Calculated properties

An N atom (in C6H18N3Sn; bonded to 2 C and Sn; accepting an H bond from N) of the adsorbed product of the step N-H* + Sn(NMe2)4 → N-Sn(NMe2)3* + HNMe2 on AlN(10-10) with one NH2 adsorbed at each top-layer Al site and one H at each top-layer N site (areal coverage of 1.08 per square nanometer) was studied in r2SCAN on r2SCAN+rVV10 geometries (remark: the product may have lower forms), where its Bader charge of N (ground state) equals -1.25 e, its Bader charge of N (with the core hole, counting its charge) equals -1.18 e and its adsorbate's gain of Bader electrons with the core hole (which overstates the charge transfer) equals 0.19.

Within ωB97M-V//ωB97X-D3(BJ), the gas-phase dissociative ionization e⁻ + Ti(OMe)4(AsH3) → Ti(OMe)3(AsH3) + OCH3⁺ (rearranged) + 2 e⁻ (remark: not checked against measurements) is found to have a thermochemical threshold energy at 0 K of 11.12 eV.

Within LAK on r2SCAN geometries, an O atom (bonded to 4 In; 2.65 Å from the defect) at interstitial H (charge -1; as H on metal; nearest metals In at 1.8 Å, In at 1.9 Å, In at 2.9 Å, In at 3.0 Å and Ga at 3.7 Å) in amorphous In-Ga oxide (In:Ga = 2:1) (remark: such values missed their lab check; a learned potential made the glass; usually not the lowest form at this charge) is found to have a quadrupole coupling C_Q of ¹⁷O of -2.03 MHz.

An O atom (bonded to 3 In and 1 Zn; 3.25 Å from the defect) at an O vacancy with one H 2.6 Å away (charge -1; as H on metal; the missing O was bonded to 2 In and 1 Zn; the metals nearest to the vacant site are In at 1.5 Å, In at 1.9 Å, Zn at 3.3 Å, Zn at 3.4 Å and Zn at 3.5 Å) in amorphous InGaZnO4 of low density (5.53 g/cm³) was studied in HSE06 on r2SCAN geometries (remark: such values missed their lab check; a learned potential made the glass; the structure isn't a minimum in HSE06; metals trap two of the electrons, and in HSE06 such forms are almost never as stable as charge +1), where its quadrupole coupling C_Q of ¹⁷O equals -1.64 MHz.

Within CCSD(T)//ωB97X-D3(BJ), Co(SiCl3)(CO) → Co(SiCl3) + CO (gas phase) (remark: not checked against measurements) is found to have a bond dissociation energy at 0 K of 1.51 eV.

HBr on hydroxylated monoclinic ZrO2(001) with 7.5 bridging OH per nm² (molecularly adsorbed at 0.93 per nm²) was studied in r2SCAN+rVV10 (remark: not checked against measurements; at best metastable, as a reacted form is lower in r2SCAN+rVV10), where its adsorption energy (negative if bound) equals -0.41 eV.

Within r2SCAN + T-matrix and Boltzmann transport, Ti at an interstitial site in c-BN (uncharged) (remark: this method missed its lab check) is found to have a lattice thermal conductivity at 300 K (1e17 defects/cm³) of 811 W/(m K), a lattice thermal conductivity at 300 K (1e18 defects/cm³) of 779 W/(m K), a lattice thermal conductivity at 300 K (1e19 defects/cm³) of 598 W/(m K), a lattice thermal conductivity at 300 K (1e20 defects/cm³) of 270 W/(m K) and a lattice thermal conductivity at 300 K (1e21 defects/cm³) of 91.0 W/(m K).

The reaction O(g) → O(surface) on O adsorbed on clean Au(111), coverage 4.6 nm⁻² (0.87 nm² surface cell) was studied in rev-vdW-DF2//r2SCAN+rVV10 (remark: r2SCAN+rVV10 missed its lab check; a rebuilt layer, which a real surface needn't reach), where its mean reaction energy (from zero up to this coverage) equals -3.17 eV.

Ca migration by the vacancy mechanism in NbB2 (space group P6/mmm) (on Nb's site, paired with a vacancy of Nb) was studied in DFT-r2SCAN, where its Bader charge of Ca (at the transition state) equals 1.18 e, its magnetic moment of Ca (at the transition state) equals 0 μB, its relaxation volume (at the transition state) equals 7.5 Å³, its shortest Ca-B distance (at the transition state) equals 2.46 Å and its shortest Ca-Nb distance (at the transition state) equals 3.08 Å.

An O atom (bonded to 2 In and 1 Ga; to 2 In, 1 Ga and 1 Zn without the defect; 3.36 Å from the defect) at an O vacancy with one H 4.8 Å away (charge -1; as H on metal; the missing O was bonded to 1 In and 2 Zn; the metals nearest to the vacant site are In at 1.4 Å, Zn at 2.0 Å, Zn at 2.5 Å, Zn at 3.1 Å and Zn at 3.3 Å) in amorphous phase of In-Ga-Zn-O with 1:1:2 cation stoichiometry was studied in LAK on r2SCAN geometries (remark: such values missed their lab check; a learned potential made the glass; metals trap two of the electrons, and in HSE06 such forms are almost never as stable as charge +1), where its quadrupole coupling C_Q of ¹⁷O equals 3.97 MHz.

the initial complex formed between SiCl(CH3)3 and GeH2 in the gas phase en route to the insertion product CH3Si(CH3)2GeH2Cl (S = 0) was studied in PW6B95-D3(BJ)//ωB97X-D3(BJ) (remark: not checked against measurements), where its enthalpy at 298 K relative to the separated reactants equals -45.4 kJ/mol.

aqueous-phase [Ce(C6H8N3O2)(H2O)7]2+ (tricapped trigonal prismatic, doublet, ligand bound by 1 amine N and 1 carboxyl O, protonated at ring N; ligand, in any protonation state: L-histidinate) was studied in B3LYP-D4/C-PCM with no outer waters, where its bond length from Ce to the ligand's carboxyl O equals 2.461 Å, its bond length from Ce to the ligand's amine N equals 2.655 Å, its shortest bond length from Ce to water equals 2.558 Å and its longest bond length from Ce to water equals 2.666 Å.

the reaction Si2H6* → SiH3SiH2* + H* on Ru/Si-terminated CsCl-type RuSi(110) with 3.1 PF3 per nm² preadsorbed (surface cell area 0.97 nm²) was studied in optB88-vdW//rev-vdW-DF2 (remark: the same calculation in rev-vdW-DF2 missed its lab check on clean surfaces' barriers), where its energy of the transition state relative to the gas-phase reactant equals -1.17 eV and its energy of the transition state less that on the clean surface, both relative to the gas equals 0.84 eV.

Within HSE06 on r2SCAN+rVV10 geometries, strontium-doped monoclinic HfO2 (P21/c) with a dopant cation fraction of 6.25%, compensating oxygen vacancies at a site fraction of 3.12% and the dopants filling neighboring cation planes one by one along the polar phase's c direction (unstrained Hf30Sr2O62 supercell) (remark: not checked against measurements) is found to have an energy relative to the polar Pca21 phase of -59.2 meV per formula unit.

S on an interstitial site at the 1/2⟨111⟩ dislocation of screw character in Ta (space group Im-3m) (b = 1/2⟨111⟩, line direction ⟨111⟩, defect spacing of 8.5 Å along the line) was studied in DFT-PBEsol, where its distance from S to its nearest atom (at the core) equals 2.34 Å, its Löwdin charge of S (at the core) equals 0.25 e, its distance of its best site from the core's centre equals 1.2 Å and its excess Voronoi volume of its best site in the clean core equals 1.8 %.

Within DFT-HSE06, a F-for-Sb substitution in Al4Sb3As (space group P-43m) (alloy with an ordered atomic arrangement) is found to have a distance from the F atom to its nearest neighbour, Al (charge +2) of 1.88 Å, a displacement of the F atom from the lattice site (charge +2) of 1.17 Å, a distance from the F atom to its nearest neighbour, Al (charge 0) of 1.88 Å, a displacement of the F atom from the lattice site (charge 0) of 1.40 Å, a distance from the F atom to its nearest neighbour, Al (charge -2) of 1.79 Å and a displacement of the F atom from the lattice site (charge -2) of 1.35 Å.

Within transition-state theory with Eckart tunneling on CCSD(T)//ωB97X-D3(BJ), Ni(CO)3 + PH3 → NiH(PH2)(CO)3 (gas phase, oxidative addition) (remark: the same calculation in ωB97M-V missed its lab check on rates; a large T1 diagnostic; a far lower saddle may exist; may be far slower at low pressure; its basis overbinds saddles with such heavy atoms, so the barrier is probably too low) is found to have a log10 of the rate constant in cm³ molecule⁻¹ s⁻¹ (100 °C, high-pressure limit) of -27.5, a log10 of the rate constant in cm³ molecule⁻¹ s⁻¹ (200 °C, high-pressure limit) of -24.5, a log10 of the rate constant in cm³ molecule⁻¹ s⁻¹ (300 °C, high-pressure limit) of -22.5 and a log10 of the rate constant in cm³ molecule⁻¹ s⁻¹ (400 °C, high-pressure limit) of -21.0.

An O atom (bonded to 2 Ga and 1 Zn at 1.82 to 1.89 Å) in amorphous Ga-Zn oxide (Ga:Zn = 2:1) (defect-free, quenched sample 5) was studied in HSE06 on r2SCAN geometries (remark: such values missed their lab check; a learned potential made the glass), where its quadrupole coupling C_Q of ¹⁷O equals 5.48 MHz.

near-interface H interstitial in Al2O3/Si(001) (a-Al2O3, 0.8 Å from interface 2 (bottom Si(001) face against Al2O3), 1 O neighbours for q = +1, 1 Si neighbours for q = -1) was studied in HISS (remark: one site in one model; the defect moves or rebonds away from this site; its depth differs with its charge; the same calculation in HSE06 missed its lab check), where its effective correlation energy U (charge 0) equals -2.19 eV.

Within r2SCAN on r2SCAN+rVV10 geometries, a C atom (in C4F6; bonded to F and 2 C, and to Ge of the surface) of reacted hexafluorobutadiene (inserted into a surface Ge-Si bond) on Si0.5Ge0.5(100) with Si–OH and Ge–H on every dimer, alternating sides along the dimer row (areal coverage of 0.82 per square nanometer) (remark: one random arrangement of the alloy; other products may be lower) is found to have a Bader charge of C (ground state) of 0.35 e, a Bader charge of C (with the core hole, counting its charge) of -0.48 e and an adsorbate's gain of Bader electrons with the core hole (which overstates the charge transfer) of 0.50.

Vanadium hopping between interstitial positions in NiSi (space group Pnma) (short axis b, intermediate axis a, long axis c) was studied in optB86b-vdW on r2SCAN geometries, where its magnetic moment of V (at the transition state) equals 0.48 μB.

gaseous Sn(dmae)2⁺ (doublet, cation of: bis(2-dimethylaminoethoxo)tin) was studied in ωB97X-D3(BJ), where its Hirshfeld charge on the Sn atom equals 0.57 e, its Hirshfeld charge on each 2-dimethylaminoethoxo ligand equals 0.21 e, its Hirshfeld spin population on the Sn atom equals 0.56 and its Hirshfeld spin population on each 2-dimethylaminoethoxo ligand equals 0.22.

Within DFT-r2SCAN, a C-for-O substitution paired with a missing O atom in corundum (Al2O3) (spin state with total moment 1 μB for defect charge +3 and 0 μB for defect charge +2) (remark: it has rearranged away from the named sites; one charge is never the lowest (negative U); such values missed their lab check) is found to have a relaxation energy (charge +3, from the geometry of charge +2) of 1.48 eV, a Huang Rhys factor (charge +3, from the geometry of charge +2) of 22, an effective phonon energy (charge +3, along the +3/+2 configuration coordinate) of 60 meV, a relaxation energy (charge +2, from the geometry of charge +3) of 1.58 eV, a Huang Rhys factor (charge +2, from the geometry of charge +3) of 24 and an effective phonon energy (charge +2, along the +3/+2 configuration coordinate) of 59 meV.

The reaction O-SiH2(NHtBu)* + HCOOH → O-SiH2(O2CH)* + tBuNH2 (co-reactant's ligand exchange; following O-H* + SiH2(NHtBu)2 → O-SiH2(NHtBu)* + tBuNH2; the grafted Si is bonded to one O of the surface) on low-cristobalite SiO2(101) carrying 4.9 single (Q³) SiOH groups per 100 Å² (1.63 nm² supercell) was studied in RPBE//r2SCAN+rVV10 (remark: not checked against measurements), where its adsorption energy before reaction (negative if bound) equals -0.18 eV, its reaction energy (from the separated reactants to the separated products) equals -0.34 eV and its reaction energy (from the separated reactants to the separated products, at the best site found) equals -0.39 eV.

the reaction Ru(hfac)2(CO)2(g) + CH3CH2OH(g) → Ru(s) + 2 Hhfac(g) + CH3CHO(g) + 2 CO(g) (Hhfac: hexafluoroacetylacetone (enol), hfac: hexafluoroacetylacetonate) was studied in ωB97M-V with measured sublimation enthalpies (remark: this method missed its lab check), where its reaction enthalpy at 298 K equals 1.69 eV.

solid Cr(C10H16Si)(CO)3 (C10H16Si has SMILES Cc1ccc([Si](C)(C)C)cc1) (P21/c phase, molecular solid, 4 formula units in each primitive cell) was studied in PBE0-D4//rev-vdW-DF2 (remark: the same calculation in rev-vdW-DF2 missed its lab check on differences between like compounds), where its static sublimation energy (no vibrations) equals 110.6 kJ/mol, its sublimation enthalpy at 298 K (estimated as the static energy minus 2RT) equals 105.6 kJ/mol and its D4 dispersion part of the static sublimation energy equals 108.0 kJ/mol.

F on O's site next to Ti on Hf's site in HfO2 (space group Pca21) (charge 0, spin 1/2, on the O site with 3 Hf at a mean 2.10 Å, about C1 symmetry, nucleus: Ti with 6 O at 2.04 to 2.39 Å and 1 F at 2.15 Å, part of the defect and with the most spin) was studied in r2SCAN on HSE06 geometries (remark: not checked against measurements; the electron may be partly the host's own), where its quadrupole coupling eQVzz/h of ⁴⁷Ti equals 47.3 MHz.

F_O at a singly Hf-coordinated O dangling-bond site near the amorphous HfO2/1L-MoS2 interface (within non-crystalline HfO2, 2.0 Å from interface no. 1) was studied in HISS (remark: one site in one model; not checked against measurements), where its passivation reaction energy (negative if exothermic) exchanging atoms with F2 molecules and O2 molecules (Fermi level at mid-gap of monolayer MoS2) equals -3.85 eV.

solid Os(C9H5F3N3)2(CO)2 (C9H5F3N3 has SMILES FC(F)(F)c1cc(-c2ccccn2)[n-]n1) (molecular crystal, sp. gr. P2/c, Z_prim = 4, one ordered configuration of the disordered crystal) was studied in rev-vdW-DF2 (remark: this method missed its lab check on differences between like compounds; this functional's sublimation energies depend on the pseudopotentials), where its static sublimation energy (no vibrations) equals 157.7 kJ/mol, its sublimation enthalpy at 298 K equals 152.9 kJ/mol, its energy to separate the crystal into unrelaxed molecules equals 179.9 kJ/mol and its energy change of a free molecule on relaxing from its shape in the crystal equals -22.1 kJ/mol.

the aqueous cleavage of the Si-O bond of Si(OSiH3)2(O⁻)-OSiH3 (a cluster model of SiO2 in an alkali) by H3PO4 (microsolvated by 3 extra waters, 1 mol/L etchant, associative route) was studied in r2SCAN-D4/SMD//B3LYP-D4 (remark: this method missed its lab check), where its Gibbs energy barrier at 25 °C (largest rise from the reactants or any minimum reached first) equals 56.9 kJ/mol and its log10 of the Eyring rate per bond in s⁻¹ (25 °C, 1 mol/L of etchant) equals 2.8.

Within DFT-HSE06, near-interface H interstitial in SiO2/Si(001) (site in a-SiO2 at 0.6 Å from interface no. 1, coordinated by 2 Si in the +1 state and by 1 Si in the -1 state) (remark: one site in one model; its rebonding leaves an atom further out short of a bond) is found to have a net spin moment (charge state 0) of 1 μB, a length of the H atom's shortest bond, to Si (charge state 0) of 1.477 Å, an intrinsic atomic orbital (IAO) charge of the H atom (charge state 0) of -0.15 e and a largest Hirshfeld spin of one atom, on Si (charge state 0) of 0.48 μB.

Within DD-RSH-CAM, a Gd-for-Ti substitution in cubic SrTiO3 is found to have a distance from the Gd atom to its nearest neighbour, O (charge +1) of 2.16 Å, a displacement of the Gd atom from the lattice site (charge +1) of 0.16 Å, a distance from the Gd atom to its nearest neighbour, O (charge -1) of 2.18 Å and a displacement of the Gd atom from the lattice site (charge -1) of 0.00 Å.